Ni9H (I4/mmm) by r²SCAN => ρ 9.08 g/cm^3, signed distance to the hull of all other phases (positive above) 24 meV atom⁻¹, crystal binding energy relative to isolated atoms 4.40 eV per atom
TiVSi (Pnma) by GGA-PBE => atomic volume 14.5 Å³/atom
Li3MnH6 (R-3) by r²SCAN => heat of formation -0.28 eV per atom
La2IrSi2 (Pbam) by GGA-PBE => heat of formation -0.80 eV per atom
Mn2FeWO6 (P1) by r²SCAN+U => net spin moment 0.00 μB/atom
Al3BO6 (P31m) by r²SCAN => heat of formation -2.94 eV per atom
WMnBe (Cmcm) by r²SCAN => ρ 11.57 g/cm^3, signed distance to the hull of all other phases (positive above) 108 meV atom⁻¹, crystal binding energy relative to isolated atoms 5.05 eV per atom, DOS(E_F) 0.59 per eV per atom
Tl2AgTaS4 (Cm) by HSE => calculated minimum direct energy gap 2.52 eV
TiWMoB6 (R3m) by r²SCAN => G-modulus 252 GPa, E-modulus 591 GPa
LuMn6Ga2Sn4 (P6/mmm) by r²SCAN => heat of formation -0.22 eV per atom
C4S6 (P21/c) by r²SCAN+D4 => heat of formation 0.32 eV per atom
BeTiN2 (P3m1) by r²SCANh => atomic volume 8.8 Å³/atom
BaInS2Br (C2221) by r²SCAN+rVV10 => ρ 4.23 g/cm^3, signed distance to the hull of all other phases (positive above) 63 meV atom⁻¹, crystal binding energy relative to isolated atoms 4.14 eV per atom
WPt (P4/mmm) by r²SCAN => G-modulus 157 GPa, E-modulus 406 GPa
Ba4S3Cl2 (C2/m) by r²SCAN => heat of formation -2.53 eV per atom
Na2CaS2 (Pbcn) by r²SCAN => net spin moment 0.00 μB/atom